First-principles data

Crystal; Symmetry; Case; Method; Remark; Result; measured
Al2BaMg5; Immm, #71; -; r2SCAN, from the Fermi surface; -; average Drude plasma frequency 4.19 eV; -
Bi3InO6; R-3, #148; -; HSE06; -; theoretical lowest direct bandgap 3.42 eV; -
AuCl4K5; C2/m, #12; -; HSE06; -; theoretical bandgap 3.96 eV; -
Hf4TaC4; I4/m; -; r²SCAN; the magnetic order is undecided; net spin moment 0.04 μ_B/atom; -
CoErRu; Imma, #74; -; r²SCAN; -; formation energy -0.31 eV atom⁻¹; -
Zr2Al3; Fdd2; -; isotropic Eliashberg theory in r2SCAN; -; Tc from the isotropic Eliashberg equations using r2SCAN with any SOC correction applied 0.0 K; -
Al3Co3Si4; Im-3m, #229; -; linear response in r2SCAN; -; electron-phonon coupling parameter λel-ph 0.31; -
AlAuTe2; Ibam, #72; bands: hse06, direction: fastest, kelvin: 300, field: 100, length: 50, screening: 0.00405; ensemble Monte Carlo (on r2SCAN's valleys corrected by HSE06, with an input set by hand); with an input chosen by hand; "maximum of the electron velocity–field curve 0.76 10⁷ cm/s; field strength at which the electron drift velocity rises to 90% of its maximum 5.4 kV/cm; electron peak-velocity field 8.9 kV/cm; electron drift velocity reduction from E_peak to 2E_peak 23 %; electron drift velocity at 100 kV/cm 0.26 10⁷ cm/s; ensemble-averaged electron energy at a field strength of 100 kV/cm 0.601 eV"; -
CuLaSi; P6_3/mmc, #194; -; PBEsol; -; "crystal density 6.16 g/cc; ΔE vs. competing phases -19 meV/atom; total DOS at the Fermi energy 0.37 per eV per atom"; -
Cd3SSe2; Cc, #9; -; vdW-DF-cx; -; formation energy -0.56 eV atom⁻¹; -
Ga4TeSe3; P63mc; -; r2SCAN+D4; -; "shear modulus G 18 GPa; modulus of elasticity 45 GPa"; -
BaTe3Zr; Pnma, #62; -; HSE06; -; "theoretical lowest direct bandgap 0.32 eV; crystal density 5.99 g/cc; ΔE vs. competing phases 21 meV/atom"; -
Cd2O7V2; C2/m, #12; -; r2SCANh; -; "theoretical lowest direct bandgap 4.00 eV; crystal density 4.74 g/cc; ΔE vs. competing phases -42 meV/atom"; -
Al3RhTb2(02-21) slab; R-3m, #166; -; r²SCAN; -; WF 3.57 eV; -
CoO5Zn4; P3m1, #156; -; r2SCAN+U; -; net spin moment 0.00 μ_B/atom; -
MgFeGe2O6; C2/c; -; r2SCAN+U; without LO-TO splitting; highest phonon wavenumber at q = 0 (without LO–TO splitting) 840 cm^-1; -
Cu3Au-type MnNi3; -; -; r²SCAN; -; "proportion of the positive part of the thermal expansion coefficient α at 300 K cancelled by phonons with Grüneisen parameter γ < 0, from the r2SCAN functional 0.00 %; r2SCAN full-QHA average linear CTE at 300 K 12.0 ppm/K"; -
Ag2CdSeSnTe3; Cm, #8; -; r2SCAN+rVV10; -; incompressibility 45 GPa; -
Ba3CF7O3Sc; Cmcm, #63; -; AMSET without the carriers' screening of phonons (r2SCAN's bands fitted to HSE06's, with spin-orbit coupling); -; "AMSET hole drift mobility at T = 900 K 0.0 cm²/(V s); peak thermoelectric power factor (PF) for holes calculated with AMSET at 900 K 0.0 μW/(cm K²); p-type Seebeck coefficient S (10¹⁹ cm⁻³, 900 K, AMSET) 661 uV/K; maximum p-type thermoelectric figure of merit at 900 K (assumed κL) 0.00; AMSET hole mobility along the second-best axis at 900 K 0.0 cm²/(V s); 1/τ_POP (holes, pure crystal, 900 K) 4672.9 per ps"; -
orthorhombic perovskite CaO3Ti; -; -; HSE06; -; theoretical bandgap 3.92 eV; band gap 3.5 eV (approximate value)
Cr2Mo(100) slab; Fd-3m, #227; non-spin-polarized; r2SCAN+rVV10; -; surface energy per unit area 3.68 J/m²; -
N3NaSi2; Cmc2_1, #36; -; r2SCAN with independent particles and G0W0's gap, at 589 nm; -; "birefringence at 589 nm (if below the direct band gap) 0.051; index of refraction at λ = 589 nm (if hν is below the direct bandgap) 1.90"; -
Cs2NaO4V; P2_1/m, #11; -; HSE06; -; "theoretical lowest direct bandgap 5.68 eV; theoretical Eg^SOC 5.59 eV"; -
As2Ni3; Ibam, #72; -; r²SCAN; -; formation energy -0.27 eV atom⁻¹; -
Ge2MgMnO6; R3, #146; -; r2SCAN+U; -; "theoretical lowest direct bandgap 2.85 eV; theoretical Eg^SOC 2.85 eV"; -
Ba2Ag2Sn; C2/c; -; r²SCAN; -; "crystal density 6.53 g/cc; ΔE vs. competing phases 25 meV/atom; E_coh per atom 3.09 eV atom⁻¹; total DOS at the Fermi energy 0.10 per eV per atom"; -
InWO4; P2/c; double counting: following, bands: r2scan, kelvin: 600, wavelength: 633; r2SCAN+DMFT at 600 K with no U on the anions; -; "PM-phase bandgap Eg in the DMFT calculation of optical spectra 0.0 eV; 633 nm optical reflectivity within DMFT 10 %; absorption coefficient at a wavelength of 633 nm from dynamical mean-field theory 11.5 per μm; ratio of DMFT to DFT optical spectral weight up to 0.5 eV 92 %; solar absorptance αs of the smooth metallic surface (DMFT) 68 %; daylight transmittance at a film thickness of 10 nm from dynamical mean-field theory 89.9 %"; -
Ta5Se2; I4/mmm; -; the Boltzmann equation for a metal (on r2SCAN's electron-phonon coupling, with PBEsol's spin-orbit correction); -; "electron MFP at 300 K (r²SCAN, incl. SOC correction if any) 3.0 nm; phonon contribution to the electrical resistivity at 300 K at the r2SCAN level, with any spin-orbit coupling (SOC) correction included 67.83 uOhm cm; r2SCAN resistivity of a square wire of width 8 nm at 300 K, including any spin-orbit correction 58.7 uOhm cm; Drude relaxation time at 300 K (r2SCAN, with any spin-orbit correction) 6.7 fs; ratio of the largest to the smallest principal resistivity 7.64; minimum eigenvalue of the electron-phonon resistivity tensor ρe-ph at 300 K 48.18 uOhm cm"; -
Ba3Ga2Ge2; Immm, #71; -; r²SCAN; -; "minimum over directions of the r2SCAN phonon-limited resistivity ρ at 300 K 52.61 uOhm cm; ρ_max/ρ_min over crystal directions in r2SCAN 14.73; phonon-limited resistivity at 77 K from the Ziman formula (r2SCAN) 21.25 uOhm cm; phonon-limited temperature coefficient of resistivity α (r2SCAN, 300 K) 0.345 % per K; r2SCAN Drude scattering time τ at 300 K 10.3 fs; plasma energy ħω_p (r2SCAN) 2.16 eV"; -
OSn; Cmcm, #63; -; r2SCAN+rVV10; -; formation energy -1.23 eV atom⁻¹; OSn (tetragonal, P4/nmm): formation enthalpy -280.71 kJ/mol, or -1.4547 eV/atom (298 K)
As2S3(100) slab; Pnma, #62; -; r2SCAN+rVV10; -; ionization potential 5.73 eV; -
Y2PdSe; R-3m; -; r2SCAN+rVV10; -; "crystal density 6.26 g/cc; ΔE vs. competing phases 93 meV/atom; E_coh per atom 5.35 eV atom⁻¹; total DOS at the Fermi energy 0.68 per eV per atom"; -